Computed values

According to optB88-vdW, the (11-20) surface of YZrHCl (R3m) (5.3 Å film) has an E_vac − E_F of 3.2 eV.
According to SCAN+rVV10, a neutral vacant tin site (4-fold site) in Sr₂Rh₄Sn₃Sb (P-4m2, #115) (30-atom cell) has a DOS within ~0.4 eV of E_F of 0.557 states/eV per atom.
At the PET-OMat-S (machine-learned potential) level, Mg2PbS3 (P-3m1) shows a volume of 21 Å^3/atom.
At the MACE-MPA-0 (machine-learned potential) level, KInSe (Cmcm, #63) shows a min. optical phonon freq. at Γ (imag. as negative) of 38.66 1/cm.
At the HSEsol level, La₆GaSn₂ (P-62m, #189) shows a DOS within ~0.2 eV of E_F of 0.837 states/eV per atom.
According to HISS, a neutral Ca interstitial in CaCuSn (Pnma) (24-atom cell) has a DOS within ~0.4 eV of E_F of 0.344 states/eV per atom.
At the DFT-r2SCAN level, a neutral vacant vanadium site in Nb₃VRu₄ (P4/mmm, #123) (32-atom cell) shows a DOS within ~0.4 eV of E_F of 0.848 states/eV per atom.
According to r2SCAN-L, ordered In₀.₁₂₅Ga₀.₈₇₅ (I4/mmm, #139) (remark: doubtful: the cell and its end members may not have kept one structure) has a mixing enthalpy (reference states: In and Ga, both in space group I4/mmm) of 17.41 meV per atom.